DFT results

WC gives In3Al2P3As2 (Imm2, orthorhombic) ((001) in-plane biaxial strain of -2%) a mean atomic volume of 24.3 Å³ per atom. rVV10 gives dibismuth tritelluride (R3m, rhombohedral) a relative energy E_rel (reference: R-3m structure) of 16.82 meV per atom. PBEsol gives Ba2Au2Ag2SnGe3 (C2, monoclinic) an electronic DOS in a window of about ±0.4 eV centered on the Fermi energy of 0.369 states/eV per atom, a Hill-averaged shear modulus GH of 33.54 GPa, a Young's modulus (Voigt–Reuss–Hill average) of 86.58 GPa, a highest zone-center phonon frequency of the computed cell of 203.5 cm^-1, a νH of 0.291 and a polycrystalline longitudinal sound velocity of 3.594 km/s. r2SCAN predicts that YAlF6 (Fm-3m) (-1.5% biaxial strain in the (001) plane) has a mean atomic volume of 15.3 Å³ per atom. PBEsol predicts that LiHfIrGe (F-43m, cubic) ([001], [110] shear strain component = +4.5%) has a calculated bandgap of 0.99 eV. HSE06 predicts that Mg2Sc2Ir4B (I4/mmm, tetragonal) has a ΔHf of -0.81 eV per atom. r2SCAN+D3(BJ)-ATM gives CsK4CuO2Se (P4/mmm, tetragonal) (remark: doubtful) a harmonic mean of the directional hole effective masses of 3.664 m0. PET-OMat-S+D3(BJ) (machine-learned potential) gives AgCuAl2Te4 (I-42m) a Hill-averaged shear modulus GH of 16.81 GPa, a Young's modulus (Voigt–Reuss–Hill average) of 45.62 GPa, an elastic stiffness c11 of 66.13 GPa, an elastic stiffness c12 of 48.88 GPa, an elastic stiffness c13 of 45.02 GPa and an elastic stiffness c33 of 69.63 GPa.